{"compound": "ordered Hf0.5Zr1.5Bi", "space_group": "No. 65", "method": "DFT-r2SCAN", "absorption cross section per unit volume of a small sphere in water from 400 to 700 nm [μm²/μm³]": 14, "absorption cross section per unit volume of a small sphere in water from 700 to 1350 nm [μm²/μm³]": 4.7}
{"compound": "Bi4Ag3O12", "space_group": "No. 204", "method": "DFT-r2SCAN", "absorption cross section per unit volume of a small sphere in water from 400 to 700 nm [μm²/μm³]": 24, "absorption cross section per unit volume of a small sphere in water from 700 to 1350 nm [μm²/μm³]": 13}
{"compound": "Pt2CaSr2", "space_group": "No. 127", "method": "DFT-r2SCAN", "absorption cross section per unit volume of a small sphere in water from 400 to 700 nm [μm²/μm³]": 21, "absorption cross section per unit volume of a small sphere in water from 700 to 1350 nm [μm²/μm³]": 7.2}
{"compound": "Al5NbHf6", "space_group": "No. 65", "method": "DFT-r2SCAN", "absorption cross section per unit volume of a small sphere in water from 400 to 700 nm [μm²/μm³]": 13, "absorption cross section per unit volume of a small sphere in water from 700 to 1350 nm [μm²/μm³]": 4.2}
{"compound": "ordered Ba0.5Ca0.5In0.5Ga0.5", "space_group": "No. 216", "method": "DFT-r2SCAN", "absorption cross section per unit volume of a small sphere in water from 400 to 700 nm [μm²/μm³]": 28, "absorption cross section per unit volume of a small sphere in water from 700 to 1350 nm [μm²/μm³]": 6.5}
{"compound": "Au3Mg9Y", "space_group": "No. 12", "method": "DFT-r2SCAN", "absorption cross section per unit volume of a small sphere in water from 400 to 700 nm [μm²/μm³]": 16, "absorption cross section per unit volume of a small sphere in water from 700 to 1350 nm [μm²/μm³]": 4.2}
{"compound": "BiSnAu2Ba", "space_group": "No. 11", "method": "r²SCAN+rVV10", "absorption cross section per unit volume of a small sphere in water from 400 to 700 nm [μm²/μm³]": 19, "absorption cross section per unit volume of a small sphere in water from 700 to 1350 nm [μm²/μm³]": 6.9}
{"compound": "Ga5NiLu3", "space_group": "No. 189", "method": "DFT-r2SCAN", "absorption cross section per unit volume of a small sphere in water from 400 to 700 nm [μm²/μm³]": 12, "absorption cross section per unit volume of a small sphere in water from 700 to 1350 nm [μm²/μm³]": 3.8}